First-principles data

[r2SCAN+rVV10] Fr3PaS4 in Cmmm: calculated band gap = 1.69 eV
[hybrid DFT (HSE06)] Ba4AmO5 in I4: calculated band gap = 0.39 eV
[hybrid DFT (HSE06)] Mo2CrSi6 in C222: calculated band gap = 0.57 eV
[DFT (r2SCAN)] Co6Zn2CN in P4/mmm: calculated band gap = 0.00 eV
[DFT (r2SCAN)] ThVB4 in Cmmm: calculated band gap = 0.00 eV
[hybrid DFT (HSE06)] Co3Ir in Pnma: calculated band gap = 0.00 eV
[hybrid DFT (HSE06)] NaLi2PuCl6 in R3: calculated band gap = 3.75 eV
[hybrid DFT (HSE06)] BaCuScSe3 in P21/m: calculated band gap = 1.24 eV
[DFT (r2SCAN)] CaCu2Sn in P63/mmc: calculated band gap = 0.00 eV
[hybrid DFT (HSE06)] LiEu2AlSi2 in Ibam: calculated band gap = 0.00 eV
[hybrid DFT (HSE06)] RbNa2LiCl4 in Cmcm: calculated band gap = 6.56 eV
[hybrid DFT (HSE06)] Ba6AsTe2I3 in C2/m: calculated band gap = 0.00 eV
[hybrid DFT (HSE06)] Co2Se2ICl in Pmm2: calculated band gap = 0.47 eV
[DFT (r2SCAN)] Ce3Pm2HoN6 in C2/m (remark: 4f levels left out): calculated band gap = 0.00 eV
[hybrid DFT (HSE06)] NASICON-type NaSn2(PO4)3 in R-3: calculated band gap = 5.77 eV
[hybrid DFT (HSE06)] TlPbSeI in R3m: calculated band gap = 1.30 eV